Computed values

| crystal | space group | case | method | remark | result |
|---|---|---|---|---|---|
| dimanganese nitride | P6<sub>3</sub>/mmc, #194 | biaxially strained by +3.6% in the (0001) plane, cell otherwise fixed | HSE12s | - | near-Fermi-level density of states (DOS, window half-width ≈ 0.2 eV) 0.286 states/eV per atom; total energy per atom referenced to zero strain 34.45 meV atom⁻¹; mean in-plane stress σ<sub>∥</sub> (positive = tensile) 15.71 GPa |
| NiV | Pm-3m, #221 | at the lattice parameters of MoV | r2SCAN+rVV10 | - | near-Fermi-level density of states (DOS, window half-width ≈ 0.2 eV) 1.086 states/eV per atom; average band velocity magnitude at E<sub>F</sub> 2.481 10⁵ m/s; spin polarization near the Fermi level 21.32 %; highest spin moment of any atom 1.848 μ_B |
| Rh<sub>2</sub>In<sub>2</sub>Sn | P-3m1, #164 | under biaxial strain of +3% in the (0001) plane | HSE | - | near-Fermi-level density of states (DOS, window half-width ≈ 0.2 eV) 0.374 states/eV per atom; total energy per atom referenced to zero strain 25.58 meV atom⁻¹; mean in-plane stress σ<sub>∥</sub> (positive = tensile) 6.885 GPa |
| Zr<sub>5</sub>TaIr<sub>2</sub> | P-4m2, #115 | at the lattice parameters of Ti<sub>5</sub>TaIr<sub>2</sub> | r²SCAN | - | near-Fermi-level density of states (DOS, window half-width ≈ 0.2 eV) 0.832 states/eV per atom |
| FeCo4Ni | P3m1 | - | PBEsol+SOC | - | near-Fermi-level density of states (DOS, window half-width ≈ 0.2 eV) 1.081 states/eV per atom; highest spin moment of any atom 2.383 μ_B; magnitude of the largest atomic orbital magnetic moment 0.086 μ_B |
| AgAuSn<sub>8</sub> | C222, #21 | under biaxial strain of -2% in the (100) plane | HSE | - | near-Fermi-level density of states (DOS, window half-width ≈ 0.2 eV) 0.413 states/eV per atom; mean in-plane stress σ<sub>∥</sub> (positive = tensile) -1.942 GPa |
| CaMgAuAl | Cmc2<sub>1</sub>, #36 | - | r2SCAN+SOC | - | near-Fermi-level density of states (DOS, window half-width ≈ 0.2 eV) 0.404 states/eV per atom |
| ZrV<sub>3</sub>C<sub>2</sub>N<sub>2</sub> | Pmmm, #47 | - | GGA-PBEsol | - | near-Fermi-level density of states (DOS, window half-width ≈ 0.2 eV) 0.577 states/eV per atom; G<sub>Hill</sub> 186.1 GPa; polycrystalline Young's modulus (Hill) 463.0 GPa; Poisson's ratio from the Hill-averaged bulk and shear moduli 0.244; longitudinal wave speed c<sub>L</sub> in a polycrystal 9.226 km/s; aggregate shear-wave velocity V<sub>S</sub> 5.370 km/s |
| AlB2-type yttrium disilicide | - | sheared by +3.6% between the [0001] and [1-100] axes | rev-vdW-DF2 | - | near-Fermi-level density of states (DOS, window half-width ≈ 0.2 eV) 0.581 states/eV per atom; average band velocity magnitude at E<sub>F</sub> 6.934 10⁵ m/s; total energy per atom referenced to zero strain 3.450 meV atom⁻¹; tangential stress 1.705 GPa |
| HfNi<sub>4</sub>Ga | Cmmm, #65 | - | HSEsol | - | near-Fermi-level density of states (DOS, window half-width ≈ 0.2 eV) 0.466 states/eV per atom |
| T′-La<sub>2</sub>PdO<sub>4</sub> | - | at the lattice parameters of La<sub>2</sub>CuO<sub>4</sub> | PBEsol+SOC | - | near-Fermi-level density of states (DOS, window half-width ≈ 0.2 eV) 0.429 states/eV per atom |
| GeSc<sub>2</sub>STe<sub>3</sub> | R3m, #160 | biaxially strained by +1% in the (0001) plane, cell otherwise fixed | r2SCAN+rVV10 | - | near-Fermi-level density of states (DOS, window half-width ≈ 0.2 eV) 0.251 states/eV per atom; total energy per atom referenced to zero strain 1.841 meV atom⁻¹; mean in-plane stress σ<sub>∥</sub> (positive = tensile) 1.112 GPa |
| MoSi2-type Au<sub>2</sub>Al | I4/mmm, #139 | under biaxial strain of +1% in the (001) plane | SOGGA | - | near-Fermi-level density of states (DOS, window half-width ≈ 0.2 eV) 0.248 states/eV per atom; average band velocity magnitude at E<sub>F</sub> 11.27 10⁵ m/s; total energy per atom referenced to zero strain 1.600 meV atom⁻¹; mean in-plane stress σ<sub>∥</sub> (positive = tensile) 1.585 GPa |
| RbF<sub>2</sub> | I4/mmm, #139 | uniaxially strained by +3% along [100], zero transverse strain | r²SCAN | - | near-Fermi-level density of states (DOS, window half-width ≈ 0.2 eV) 1.420 states/eV per atom; average band velocity magnitude at E<sub>F</sub> 1.168 10⁵ m/s; total energy per atom referenced to zero strain 2.066 meV atom⁻¹; stress along the uniaxial loading direction (positive for tension) 1.120 GPa |
| Li<sub>2</sub>In | I4/mmm, #139 | - | AM05 | - | near-Fermi-level density of states (DOS, window half-width ≈ 0.2 eV) 0.264 states/eV per atom; average band velocity magnitude at E<sub>F</sub> 9.918 10⁵ m/s |
| Lu2TeS | R3m | - | r2SCAN+SOC | doubtful: the average over energy may be far from the value at the Fermi level itself, and can even change the other way | near-Fermi-level density of states (DOS, window half-width ≈ 0.2 eV) 0.137 states/eV per atom |